1. monoclinic SnZr2S6 (#12): r²SCAN+rVV10 calculated energy gap 1.09 eV